According to r2SCAN meta-GGA, BeMgGe2As4 [I-42m] has a lowest optical phonon at the zone centre (negative if imaginary) of 86.84 cm⁻¹.